DFT results

## Au₂S₃ (Fdd2, orthorhombic)
PBEsol results
cell volume per atom: 20 A^3/atom

## Ge₅Si₂C (P3m1, trigonal)
MACE-MPA-0 (machine-learned potential) results
cell volume per atom: 20 A^3/atom